Computed values

Compound	Symmetry	Method	Theoretical VBM–CBM gap [eV]	observed
HgTa2O6	P-31m	HSE06	3.60	-
Fr2TaOF5	P21/m	HSE06	6.73	-
CsFeTe2	I-4m2	r²SCAN+rVV10	0.34	-
Li2CuN	P63/mmc	HSE06	0.58	-
(C4H8O4)Cl2	P-1	r²SCAN+D4	4.32	-
nickelous hydroxide	P-3m1	PBE	1.49	optical gap = 3.7 eV (approximate, p-type, discharged electrode material, optical absorption)
HgPt2I6	Pc	r²SCAN+rVV10	1.38	-
Cs2HgFe(CN)6	Fm-3m	r²SCAN+rVV10	4.14	-